{"compound": "BaNbO3", "space_group": "P6_3/mmc, hexagonal", "method": "r2SCAN+rVV10", "G [GPa]": 77, "tensile modulus [GPa]": 199}
{"compound": "NaMg3NbAs4", "space_group": "P-43m, cubic", "system": "temperature: 600, bands: hse06, carriers: holes, doping: 19", "method": "perturbation theory (r2SCAN)", "electronic dielectric constant supplied to AMSET": 5.6}